solid Cu(C7H10)(tfac) (C7H10 has SMILES C=C(C)C#CCC) (molecular crystal, space group P-1, 2 formula units per primitive cell) was studied in rev-vdW-DF2, where its mean Cu-O bond length equals 1.939 Å, its mean Cu-C bond length equals 1.941 Å, its shortest intermolecular F-H contact equals 2.37 Å, its shortest intermolecular C-H contact equals 2.80 Å, its shortest intermolecular F-C contact equals 3.11 Å and its shortest intermolecular Cu-C contact equals 3.38 Å.